First-principles data

r2SCAN+rVV10 run on Pnma NiSi(010) ∥ bilayer graphene coincidence interface with P on an Ni site, area per solute 1.13 nm², commensurate at 4:21 surface cells, twist angle of 12.6°, in-plane strains of 2.4% and 1% in the graphene (remark: not checked against measurements; an idealized interface, with no sites tried inside the graphene) finished: free-surface segregation energy (substitutional, bulk NiSi reference, solute on the NiSi fracture face, negative = binding) = -3.99 eV